Compound	Space group	Case	Method	Atomic volume [Å3/atom]
Br₂ClTl₃	P3̄m1	-	MACE-MPA-0 (machine-learned potential)	37.5
Hg₂MgS₄Zn	P3m1	-	r2SCAN	23.5
germanium monoxide (GeO)	Imm2	4 GPa	optPBE-vdW	16.6
Ba2CuZn	R3m	at 1.5 GPa	rev-vdW-DF2	33.2
AlGa₂In₃Sb₆	C222	-	PET-OMAD-S (machine-learned potential)	31.6
OScY₃	Pm3̄m	-	MS2	23.0
HfAlC2	P4/mmm	-	r2SCAN-L	11.4
Si2GeSn	P3m1	-3% biaxial strain in the (10-10) plane	GFN1-xTB (tight binding)	23.7